{"compound": "amorphous mixed oxide of indium, gallium and zinc in the atomic proportions 1:3:6", "system": "Ga atom (bonded to 4 O; 2.73 Å from the defect) (the lower in coupling of 2 such) at an O vacancy holding two H (charge +2; as one H on metal and a hydroxyl; the missing O was bonded to 1 Ga and 3 Zn; nearest metals Ga at 1.7 Å, Zn at 2.0 Å, Zn at 2.1 Å, Zn at 2.4 Å and Ga at 3.3 Å)", "method": "HSE06 on r2SCAN geometries", "remark": "such values missed their lab check; a learned potential made the glass; includes a lasting rearrangement of the glass; the sign means little, as η is near 1", "⁷¹Ga quadrupolar coupling constant C_Q [MHz]": 11.5}
{"compound": "InGaZnO4 quenched into the amorphous state at 270 K ps⁻¹", "system": "Ga atom (bonded to 4 O; 3.91 Å from the defect) at an O vacancy (charge 0; the missing O was bonded to 2 In and 1 Ga; nearest metals In at 1.0 Å, In at 2.2 Å, Ga at 2.9 Å, Ga at 3.4 Å and Zn at 3.7 Å)", "method": "r2SCAN", "remark": "such values missed their lab check; a learned potential made the glass; the structure isn't a minimum in HSE06", "⁷¹Ga quadrupolar coupling constant C_Q [MHz]": 24.1, "asymmetry parameter of the nuclear quadrupole interaction": 0.48}
{"compound": "amorphous ternary oxide containing indium and gallium in a mole ratio of 2 to 1", "system": "Ga atom (bonded to 5 O; 3.85 Å from the defect) at interstitial H (charge +1; as a hydroxyl; nearest metals In at 2.5 Å, In at 2.6 Å, Ga at 2.6 Å, In at 2.6 Å and In at 2.7 Å)", "method": "r2SCAN", "remark": "such values missed their lab check; a learned potential made the glass", "⁷¹Ga quadrupolar coupling constant C_Q [MHz]": -8.0, "asymmetry parameter of the nuclear quadrupole interaction": 0.54}
{"compound": "amorphous mixed oxide of indium, gallium and zinc in the atomic proportions 1:3:2", "system": "Ga atom (bonded to 4 O; 3.94 Å from the defect) at an O vacancy (charge +2; the missing O was bonded to 1 In, 1 Ga and 1 Zn; nearest metals Zn at 1.7 Å, Ga at 2.0 Å, In at 2.3 Å, Ga at 2.6 Å and Ga at 2.8 Å)", "method": "r2SCAN", "remark": "such values missed their lab check; a learned potential made the glass", "⁷¹Ga quadrupolar coupling constant C_Q [MHz]": -14.9, "asymmetry parameter of the nuclear quadrupole interaction": 0.79}
{"compound": "amorphous mixed oxide of indium, gallium and zinc in the atomic proportions 10:1:1", "system": "Ga atom (bonded to 4 O at 1.81 to 1.87 Å), quenched structure 4, no defects", "method": "r2SCAN", "remark": "such values missed their lab check; a learned potential made the glass", "⁷¹Ga quadrupolar coupling constant C_Q [MHz]": 8.1, "asymmetry parameter of the nuclear quadrupole interaction": 0.68}
{"compound": "amorphous ternary oxide containing indium and gallium in a mole ratio of 1 to 1", "system": "Ga atom (bonded to 4 O; 3.32 Å from the defect) at an O vacancy holding two H (charge 0; as two H on metals; the missing O was bonded to 1 In and 2 Ga; nearest metals Ga at 1.9 Å, Ga at 2.0 Å, In at 2.2 Å, In at 3.5 Å and Ga at 3.7 Å)", "method": "HSE06 on r2SCAN geometries", "remark": "such values missed their lab check; a learned potential made the glass", "⁷¹Ga quadrupolar coupling constant C_Q [MHz]": 25.2}
{"compound": "amorphous mixed oxide of indium, gallium and zinc in the atomic proportions 2:2:1", "system": "Ga atom (bonded to 4 O at 1.80 to 1.88 Å) (the higher in coupling of 2 such), quenched structure 6, no defects", "method": "r2SCAN", "remark": "such values missed their lab check; a learned potential made the glass", "⁷¹Ga quadrupolar coupling constant C_Q [MHz]": 19.2, "asymmetry parameter of the nuclear quadrupole interaction": 0.88}
{"compound": "amorphous mixed oxide of indium, gallium and zinc in the atomic proportions 1:1:2", "system": "Ga atom (bonded to 4 O; 2.84 Å from the defect) at interstitial H (charge +1; as a hydroxyl; nearest metals Zn at 2.3 Å, In at 2.6 Å, In at 2.8 Å, Ga at 2.8 Å and Zn at 3.3 Å)", "method": "HSE06 on r2SCAN geometries", "remark": "such values missed their lab check; a learned potential made the glass", "⁷¹Ga quadrupolar coupling constant C_Q [MHz]": 13.3}